Calculated properties

Within r2SCAN meta-GGA, Rb3TeO3F3 (R3, No. 146) is found to have a conduction-band density-of-states effective mass of 0.69 m_e, an effective conduction band density of states (300 K) of 1.5e+19 cm^-3, a splitting between the lowest and second-lowest conduction bands of 3.02 eV, an effective mass (holes) of 45 m_e, a mdh* of 24 m_e and a NV (300 K) of 2.9e+21 cm^-3.
Within r2SCAN+rVV10 shifted to the HSE06 gap, C14H11N5 (P-1, No. 2) is found to have a direct absorption onset at α = 1 μm⁻¹ of 3.75 eV, a calculated absorption onset energy minus bandgap of 0.06 eV, a direct absorption onset at α = 10 μm⁻¹ of 3.75 eV, a direct absorption coefficient at 589 nm of 0.00 per μm and a theoretical maximum power conversion efficiency of a 0.5 μm thick solar cell from direct absorption of 0.4 %.